- SnSe2, 2D sheet: RPBE+D3 electron affinity 5.1 eV
- Ga2AlBP4 in Pm: r2SCAN energy of mixing from GaBP2 and GaAlP2 in the Pmc21 structure 68.25 meV/atom
- Au3In2Bi in C2/m, (010) surface plane, 5.4 Å thick layer: PBE surface energy 0.3 J/m2
- hexagonal CsMgCl3: PET-OMAD-S (machine-learned potential) volume 28 Å³/atom